Computed values

Q: What does DFT (r2SCAN) give for Ni7InAs2 (space group I4/mmm)?
A: The R at λ = 450 nm is 47 %, the R at λ = 550 nm is 59 %, the R at λ = 633 nm is 62 % and the R at λ = 650 nm is 63 %.

Q: What does r2SCAN+rVV10 give for SrCa2InO (space group P4/mmm)?
A: The R at λ = 450 nm is 36 %, the R at λ = 550 nm is 34 %, the R at λ = 633 nm is 28 % and the R at λ = 650 nm is 28 %.

Task: estimate the DFT (r2SCAN) result for Al3 Cu1 Pd2 (space group #123).
Answer: R at λ = 450 nm 52 %, R at λ = 550 nm 49 %, R at λ = 633 nm 49 % and R at λ = 650 nm 54 %

Task: estimate the DFT (r2SCAN) result for Ag1 Al3 Sn2 Y3 (space group #189).
Answer: R at λ = 450 nm 55 %, R at λ = 550 nm 53 %, R at λ = 633 nm 55 % and R at λ = 650 nm 56 %

Q: What does DFT (r2SCAN) give for Ge4 La3 Li4 (space group #71)?
A: The R at λ = 450 nm is 49 %, the R at λ = 550 nm is 43 %, the R at λ = 633 nm is 43 % and the R at λ = 650 nm is 43 %.

Q: What does DFT (r2SCAN) give for ZrNiAl5 (space group P4/mmm)?
A: The R at λ = 450 nm is 48 %, the R at λ = 550 nm is 50 %, the R at λ = 633 nm is 50 % and the R at λ = 650 nm is 51 %.

Task: estimate the DFT (r2SCAN) result for Ag2 Ca6 Rh1 (space group #189).
Answer: R at λ = 450 nm 55 %, R at λ = 550 nm 61 %, R at λ = 633 nm 63 % and R at λ = 650 nm 63 %

Task: estimate the DFT (r2SCAN) result for C2 Fe1 La1 Mn1 (space group #119).
Answer: R at λ = 450 nm 42 %, R at λ = 550 nm 48 %, R at λ = 633 nm 55 % and R at λ = 650 nm 55 %

Task: estimate the DFT (r2SCAN) result for Al4 Ca1 Mg8 (space group #139).
Answer: R at λ = 450 nm 80 %, R at λ = 550 nm 79 %, R at λ = 633 nm 79 % and R at λ = 650 nm 79 %

Q: What does r2SCAN+U give for Fe1 O6 Os1 Sr1 (space group #149)?
A: The R at λ = 450 nm is 29 %, the R at λ = 550 nm is 23 %, the R at λ = 633 nm is 20 % and the R at λ = 650 nm is 19 %.

Task: estimate the DFT (r2SCAN) result for Cu1 Sc1 Zn3 (space group #11).
Answer: R at λ = 450 nm 55 %, R at λ = 550 nm 58 %, R at λ = 633 nm 60 % and R at λ = 650 nm 61 %

Task: estimate the DFT (r2SCAN) result for Mg2Ag6Zn (space group P42/mnm).
Answer: R at λ = 450 nm 64 %, R at λ = 550 nm 74 %, R at λ = 633 nm 91 % and R at λ = 650 nm 92 %

Task: estimate the DFT (r2SCAN) result for WRu3 (space group I4/mmm).
Answer: R at λ = 450 nm 61 %, R at λ = 550 nm 69 %, R at λ = 633 nm 72 % and R at λ = 650 nm 72 %

Q: What does DFT (r2SCAN) give for SrPt2ZnSi2 (space group P-3m1)?
A: The R at λ = 450 nm is 46 %, the R at λ = 550 nm is 57 %, the R at λ = 633 nm is 61 % and the R at λ = 650 nm is 62 %.

Q: What does DFT (r2SCAN) give for As1 C1 Ti2 (space group #160)?
A: The R at λ = 450 nm is 47 %, the R at λ = 550 nm is 48 %, the R at λ = 633 nm is 50 % and the R at λ = 650 nm is 51 %.

Q: What does DFT (r2SCAN) give for Nb2CrMn (space group P4/mmm)?
A: The R at λ = 450 nm is 61 %, the R at λ = 550 nm is 61 %, the R at λ = 633 nm is 59 % and the R at λ = 650 nm is 59 %.